Computed values

Q: What does PBEsol ΔSCF on r²SCAN geometries give for a Sc–Sc defect pair (ScHf–ScHf) in ordered Hf₀.₅Zr₀.₅O₂ (space group Pc) (polar orthorhombic phase, Hf and Zr in alternate (001) planes, charge 0, atom: Sc with 7 O at 2.02 to 2.26 Å, part of the defect) (remark: such values missed their lab check, which had only other elements)?
A: The Sc 2p binding energy minus that of scandium substituting for hafnium in charge state -1 is -0.04 eV.